PBE run on C2NbSi in P6_3mc, Ga-for-Si substitution, 1 in every 8 substituted (remark: doubtful) finished: ⟨d⟩ from the doped site to its 4 NNs = 2.066 Å
PBEsol run on SiGe in C2/m, N substituting for Ge, under -1% of biaxial strain in the (11-20) plane ({110} on the underlying cubic axes), 25% N (remark: doubtful) finished: ⟨d⟩ from the doped site to its 4 NNs = 2.140 Å, ΔV_atom/V_atom = -3.165 %
LDA run on O4SiSn in Pc, Al-for-Si substitution, 1 in every 4 substituted finished: ⟨d⟩ from the doped site to its 4 NNs = 1.793 Å, ΔV_atom/V_atom = -1.463 %
PBEsol run on Cu7InO4 in C2/m, F-for-O substitution (4-fold site), 1 in every 12 substituted finished: ⟨d⟩ from the doped site to its 4 NNs = 2.239 Å, ΔV_atom/V_atom = -5.872 %
PBEsol run on CSi in Imm2, Ga-for-Si substitution, (110)-oriented, in-plane biaxial strain of -3%, 1 of 16 sites doped (remark: doubtful) finished: ⟨d⟩ from the doped site to its 4 NNs = 1.963 Å
PBEsol run on LiRbS in P4/nmm, Cl-for-S substitution, 1 in every 8 substituted finished: ⟨d⟩ from the doped site to its 4 NNs = 2.645 Å, ΔV_atom/V_atom = 42.53 %
PBEsol run on TiSiO4 in F-43m, Sb substituting for Ti, 1 in 4 finished: ⟨d⟩ from the doped site to its 4 NNs = 1.975 Å, ΔV_atom/V_atom = -5.402 %
r2SCAN run on C2GeSi2Sn in P3m1, Bi-for-Sn substitution (site 2 of 2), 25% Bi doping finished: ⟨d⟩ from the doped site to its 4 NNs = 2.582 Å
PBE run on HfO8Zr3 in Pmm2, Ta-for-Zr substitution (site 2 of 2), 1 in every 6 substituted (remark: doubtful) finished: ⟨d⟩ from the doped site to its 4 NNs = 1.996 Å
PBE run on GaIn3O6 in R3, P-for-O substitution (site 1 of 2), 16.7% P doping finished: ⟨d⟩ from the doped site to its 4 NNs = 2.384 Å, ΔV_atom/V_atom = 22.49 %
PBEsol run on HLiS in Pmc2_1, Mn-for-Li substitution, 12.5% Mn doping (remark: doubtful: the result may have an error that comes from the set-up or the analysis) finished: ⟨d⟩ from the doped site to its 4 NNs = 2.366 Å
PBEsol run on HfNbO4 in P-4m2, La substituting for Hf, 1 in 4 finished: ⟨d⟩ from the doped site to its 4 NNs = 2.454 Å, ΔV_atom/V_atom = 9.594 %